First-principles data

PaO2Br [No. 63]; DD-RSH-CAM with spin-orbit coupling; calculated DD-RSH-CAM direct–fundamental gap difference E_g,dir − E_g: 0.08 eV
ZnSiAs2 [No. 112]; DD-RSH-CAM with spin-orbit coupling; calculated DD-RSH-CAM direct–fundamental gap difference E_g,dir − E_g: 0.36 eV
Cd2SnTe3 [R3m]; DD-RSH-CAM with spin-orbit coupling; calculated DD-RSH-CAM direct–fundamental gap difference E_g,dir − E_g: 0.17 eV
Ba7Cd2Zn4Hf4O21 [No. 8]; DD-RSH-CAM with spin-orbit coupling; calculated DD-RSH-CAM direct–fundamental gap difference E_g,dir − E_g: 0.10 eV
MgTiN2 [No. 122]; DD-RSH-CAM; calculated DD-RSH-CAM direct–fundamental gap difference E_g,dir − E_g: 0.52 eV
Bi3As5O12 [No. 1]; DD-RSH-CAM with spin-orbit coupling; calculated DD-RSH-CAM direct–fundamental gap difference E_g,dir − E_g: 0.24 eV
C2H4B7N7 [No. 6]; DD-RSH-CAM; calculated DD-RSH-CAM direct–fundamental gap difference E_g,dir − E_g: 0.27 eV
CaMg2AsP [P3m1]; DD-RSH-CAM with spin-orbit coupling; calculated DD-RSH-CAM direct–fundamental gap difference E_g,dir − E_g: 0.75 eV
HgAl2SiAs4 [I-42m]; DD-RSH-CAM with spin-orbit coupling; calculated DD-RSH-CAM direct–fundamental gap difference E_g,dir − E_g: 0.00 eV
NdLuSc2O6 [Pmn21]; DD-RSH-CAM (remark: 4f levels left out); calculated DD-RSH-CAM direct–fundamental gap difference E_g,dir − E_g: 0.07 eV
LiSc2F7 [No. 119]; DD-RSH-CAM; calculated DD-RSH-CAM direct–fundamental gap difference E_g,dir − E_g: 0.34 eV
Bi4Au2O9 [No. 114]; DD-RSH-CAM with spin-orbit coupling; calculated DD-RSH-CAM direct–fundamental gap difference E_g,dir − E_g: 0.35 eV
CuZn2AlTe4 [No. 82]; DD-RSH-CAM with spin-orbit coupling; calculated DD-RSH-CAM direct–fundamental gap difference E_g,dir − E_g: 0.00 eV
HfOSe [No. 198]; DD-RSH-CAM with spin-orbit coupling; calculated DD-RSH-CAM direct–fundamental gap difference E_g,dir − E_g: 0.75 eV
α-MoTe2; DD-RSH-CAM with spin-orbit coupling; calculated DD-RSH-CAM direct–fundamental gap difference E_g,dir − E_g: 0.15 eV
Sb(BO3)(TeO3) [No. 2]; DD-RSH-CAM with spin-orbit coupling; calculated DD-RSH-CAM direct–fundamental gap difference E_g,dir − E_g: 0.00 eV
ZnGeN2 [I-42d]; DD-RSH-CAM with spin-orbit coupling; calculated DD-RSH-CAM direct–fundamental gap difference E_g,dir − E_g: 0.00 eV
ordered ZnTe0.25Se0.75 [No. 215]; DD-RSH-CAM with spin-orbit coupling; calculated DD-RSH-CAM direct–fundamental gap difference E_g,dir − E_g: 0.00 eV
ordered MgSn0.5Ge0.5P2 [No. 82]; DD-RSH-CAM with spin-orbit coupling; calculated DD-RSH-CAM direct–fundamental gap difference E_g,dir − E_g: 0.00 eV
GeSi5 [Pmma]; DD-RSH-CAM with spin-orbit coupling; calculated DD-RSH-CAM direct–fundamental gap difference E_g,dir − E_g: 0.07 eV
CsBa2GeO4F [I4/mcm]; DD-RSH-CAM with spin-orbit coupling; calculated DD-RSH-CAM direct–fundamental gap difference E_g,dir − E_g: 0.25 eV
Bi2Ti2O7 [Fd-3m]; DD-RSH-CAM with spin-orbit coupling; calculated DD-RSH-CAM direct–fundamental gap difference E_g,dir − E_g: 0.00 eV
AlVO4 [No. 35]; DD-RSH-CAM; calculated DD-RSH-CAM direct–fundamental gap difference E_g,dir − E_g: 0.06 eV
BaGeSi [No. 11]; DD-RSH-CAM with spin-orbit coupling; calculated DD-RSH-CAM direct–fundamental gap difference E_g,dir − E_g: 0.12 eV